{"compound": "the reaction NiCp(NO)* → Ni(NO)* + (Cp)* on Ni-terminated δ-Ni2Si(100) (axes b < a < c) precovered with 5.7 CH3 per nm²", "system": "1.05 nm² cell", "method": "rev-vdW-DF2", "remark": "the layer rearranges into a higher form than its reference, and a lower one may exist", "length of the breaking Ni-C bond in the transition state [angstrom]": 2.56, "imaginary frequency of the transition state (magnitude, rigid slab) [1/cm]": 77, "transition-state net Bader charge of the adsorbate [e]": -0.20, "ZPE correction to the forward barrier [eV]": -0.06}